Formula  Space group  Case  Functional  Substitutional energy [eV]
RbBi2  Fd-3m  Pb substituting for Bi, 1 in 16  PET-OMAD-S (machine-learned potential)  0.17